compound	case	theory	remark	core-level Hf 4f7/2 binding-energy shift (relative to the substrate's own line) [eV]
hydroxylated monoclinic HfO2(-111) slab carrying 2.3 terminal OH groups, 2.3 bridging OH groups and 2.3 H2O molecules per square nanometer of surface	surface Hf atom (bonded to 6 O, and to O of the adsorbate; 2.0 Å below the adsorbate-free surface's top heavy atom) beside intact adsorbed H2O, areal coverage of 0.76 per square nanometer	HSE06 ΔSCF on r²SCAN+rVV10 geometries	its lab check passed, but had no case like this; less sure for a transition metal in a compound	0.28